Simulation summary

With transition-state theory on r²SCAN+rVV10, we obtain for the reaction O-H* + O-BF2* → (O)2BF* + HF (later ligand exchange; following O-H* + BF3 → O-BF2* + HF; the grafted B is bonded to one O and one OH of the surface) on a-SiO2 (4.1 OH/nm²) (1.45 nm² supercell) (remark: this method missed its lab check on barriers; one patch of a glass that a learned potential made) a log₁₀ k at 100 °C (barrier crossing, k in s⁻¹) of 0.3, a log₁₀ k at 200 °C (barrier crossing, k in s⁻¹) of 2.8, a log₁₀ k at 300 °C (barrier crossing, k in s⁻¹) of 4.4 and a log₁₀ k at 400 °C (barrier crossing, k in s⁻¹) of 5.6.